DFT results

1. NaThCuS3 (space group Cmcm): r2SCAN theoretical density 5.056 g cm⁻³, average nearest-neighbor distance ⟨dNN⟩ 2.512 angstrom, lattice parameter along the a axis 4.024 angstrom, lattice parameter b 12.77 angstrom, c-axis lattice parameter 10.61 angstrom, average nearest-neighbor distance at the 6-coordinate Na site 3.055 angstrom